CdHgSTe [P3m1] | PET-OMAD-S (machine-learned potential) (remark: without LO-TO splitting) | maximum zone-center phonon frequency (no LO-TO splitting): 237 1/cm
tetragonal HfTi2N3 [I4/mmm] | PET-OMAD-S (machine-learned potential) (remark: without LO-TO splitting) | maximum zone-center phonon frequency (no LO-TO splitting): 599 1/cm
orthorhombic CoCuSi2 [Pmn21] | DFT (PBE) (remark: without LO-TO splitting) | maximum zone-center phonon frequency (no LO-TO splitting): 382 1/cm
WMo2AlN4 [Cm] | DFT (PBE) (remark: without LO-TO splitting) | maximum zone-center phonon frequency (no LO-TO splitting): 767 1/cm